Q: What does HSE give for Y_Ni at the NiSi2(110)/Si(110) interface (1.59×10¹⁴ per cm²) (remark: another sort of site lies lower; a lone dopant may differ; an idealized interface; the same calculation in r2SCAN failed its lab check)?
A: The substitutional site energy on the Ni site at the interface, relative to the main interface site is 0.00 eV, the ΔE vs. main interface site (Si site, NiSi2 atomic layer 1) is -1.53 eV and the dopant energy on the Ni sublattice deep inside NiSi2, relative to the primary interface site is 2.04 eV.

Q: What does r²SCAN give for aluminum replacing silicon at the interface between PdSi(001) and Si(111) (1.3×10¹⁴ per cm²) (remark: an idealized interface; this method failed its lab check)?
A: The energy of the substitutional solute deep inside the Si region, relative to the primary interface site is 2.00 eV, the energy for Si-site substitution in the sixth atomic plane of Si with respect to the main interfacial site is 1.96 eV, the energy at the substitutional site in the third Si atomic layer relative to the main interface site is 1.72 eV, the substitutional impurity energy in the first atomic plane of silicon, referenced to the principal interfacial site is 1.35 eV, the ΔE vs. main interface site (Si site, PdSi atomic layer 1) is 0.42 eV and the energy difference ΔE when replacing Si in the fourth PdSi atomic layer, measured from the main interface site is 0.00 eV.

Q: What does r²SCAN give for S in place of Ge at the interface of Al(001) on Ge(001) (1.55×10¹⁴ per cm²) (remark: another sort of site lies lower; an idealized interface; this method failed its lab check)?
A: The energy of the substitutional solute deep inside the Al region, relative to the primary interface site is 0.68 eV.

Task: estimate the r²SCAN result for the Si0.5Ge0.5/Si(001) heterostructure with an interfacial Ge or Si atom replaced by Al (1.69×10¹⁴ per cm²) (remark: the alloy is an ordered stand-in).
Answer: energy at the Si site in the second atomic layer of Si0.5Ge0.5 relative to the main interface site 0.00 eV, dopant energy on the Ge sublattice deep inside Si0.5Ge0.5, relative to the primary interface site 0.00 eV and dopant energy on the Si sublattice deep inside Si0.5Ge0.5, relative to the primary interface site -0.06 eV